* monoclinic Nb4Te4SeS [Cm], (1+1) SL: DFT-PBEsol N(E) within ~0.4 eV of EF 0.399 states/eV per atom